formula  symmetry  functional  result
TaIrB$_{3}$  Cmcm  r²SCAN  interband ε2 (0.5 eV) 51; interband ε2 (0.75 eV) 44; interband ε2 (1 eV) 36; interband ε2 (1.25 eV) 31; interband ε2 (1.5 eV) 29; interband ε2 (2 eV) 21
Ti$_{5}$NbSn$_{2}$  P$\bar{4}$m2  r²SCAN  interband ε2 (3 eV) 15; interband ε2 (5 eV) 7.7
YNiCuSn$_{2}$  I$\bar{4}$m2  r²SCAN  interband ε2 (0.5 eV) 25; interband ε2 (0.75 eV) 26; interband ε2 (1 eV) 15; interband ε2 (1.25 eV) 13; interband ε2 (1.5 eV) 13; interband ε2 (2 eV) 13
NiGe3P4  I-42m  r²SCAN  interband ε2 (3 eV) 15; interband ε2 (5 eV) 15
RuPt$_{2}$Sn$_{4}$  R$\bar{3}$m  r²SCAN  interband ε2 (0.5 eV) 38; interband ε2 (0.75 eV) 30; interband ε2 (1 eV) 34; interband ε2 (1.25 eV) 25; interband ε2 (1.5 eV) 21; interband ε2 (2 eV) 16
Cu6ScO8Cl  Fm-3m  r²SCAN  interband ε2 (0.5 eV) 14; interband ε2 (0.75 eV) 12; interband ε2 (1 eV) 7.0; interband ε2 (1.25 eV) 3.1; interband ε2 (1.5 eV) 2.9; interband ε2 (2 eV) 5.7
Pd$_{6}$Cu$_{5}$Ge  Immm  r²SCAN  interband ε2 (3 eV) 9.9; interband ε2 (5 eV) 5.6
IrCu$_{4}$Zn$_{4}$  I4/mmm  r²SCAN  interband ε2 (3 eV) 9.8; interband ε2 (5 eV) 7.9
Fe$_{4}$RhPt  F$\bar{4}$3m  r²SCAN  interband ε2 (0.5 eV) 54; interband ε2 (0.75 eV) 28; interband ε2 (1 eV) 30; interband ε2 (1.25 eV) 27; interband ε2 (1.5 eV) 28; interband ε2 (2 eV) 26
MgRuPtAl  F$\bar{4}$3m  r²SCAN  interband ε2 (3 eV) 8.4; interband ε2 (5 eV) 6.4
SrNi$_{4}$Ga$_{6}$  P$\bar{6}$m2  r²SCAN  interband ε2 (0.5 eV) 71; interband ε2 (0.75 eV) 77; interband ε2 (1 eV) 46; interband ε2 (1.25 eV) 35; interband ε2 (1.5 eV) 26; interband ε2 (2 eV) 18
NbNi$_{2}$Zn  Fm$\bar{3}$m  r²SCAN  interband ε2 (0.5 eV) 68; interband ε2 (0.75 eV) 42; interband ε2 (1 eV) 19; interband ε2 (1.25 eV) 15; interband ε2 (1.5 eV) 14; interband ε2 (2 eV) 28